| Compound | Space group | Case | Method | Remark | Surface energy [J/m2] |
|---|---|---|---|---|---|
| TiAl2 | Cmmm | (010) surface, 12.1 Å film | PW91 | doubtful: it includes the strain energy of another functional's geometry | 1.52 |
| BaSrZr₂O₆(100) slab | No. 121 | 11.8-Å-thick slab | PET-OMAD-S (machine-learned potential) | - | 1.15 |
| PdAuIn₄Sb₄(010) slab | No. 21 | 5.9-Å-thick slab | PBEsol | - | 0.48 |
| TiGeSi(100) slab | No. 15 | 4.2-Å-thick slab | SevenNet-0 (machine-learned potential) | - | 1.00 |
| tetragonal hafnia(100) slab | - | 8.9-Å-thick slab | PBEsol | - | 1.62 |
| CoAl₆(001) slab | No. 12 | 12.7-Å-thick slab | r²SCAN | doubtful: it includes the strain energy of another functional's geometry | 1.03 |
| TaNbN₂(100) slab | No. 44 | 8.8-Å-thick slab | PET-OMat-S (machine-learned potential) | - | 2.67 |
| rock-salt yttrium bismuthide(110) slab | - | 6.6-Å-thick slab | PET-OMat-S (machine-learned potential) | - | 0.94 |
| VCoSi | Pnma | (010) surface, 5.3 Å film | LDA | doubtful: it includes the strain energy of another functional's geometry | 3.48 |
| Ru₂Pt(001) slab | No. 71 | 12.2-Å-thick slab | PET-MAD-S 1.6 (machine-learned potential) | - | 3.21 |
| CoNi₂Si₆(001) slab | No. 71 | 22.9-Å-thick slab | PBE | - | 1.29 |
| Ti₂Mo₂CN(100) slab | No. 44 | 8.4-Å-thick slab | r²SCAN | doubtful: it includes the strain energy of another functional's geometry | 2.07 |